TiPtSi2(100) slab (space group Pmn2_1, #31), slab thickness = 10.0 Å | PBEsol | electron work function: 4.41 eV
PdSn (space group P63/mmc), (10-10) surface, 14.1 Å film | PET-MAD-S 1.6 (machine-learned potential) | E_surf: 0.92 J/m²